Calculations on NbWS2Se2 [P-6m2] with PBE+D3(BJ) yield an electronic DOS in a window of about ±0.4 eV centered on the Fermi energy of 0.397 states/eV per atom. Calculations on Hf8C5 [R-3m, #166] with PBE (remark: doubtful: the average over energy may be far from the value at the Fermi level itself, and can even change the other way) yield an electronic DOS in a window of about ±0.4 eV centered on the Fermi energy of 0.400 states/eV per atom.